Simulation summary

formula & space group & case & method & remark & hole mass (harmonic mean over directions) [m_e] \\
\hline
W$_{2}$MoO$_{9}$ & P$\bar{3}$m1, no. 164 & +2.4% biaxial strain parallel to (11$\bar{2}$0) & r2SCAN & doubtful & 1.860 \\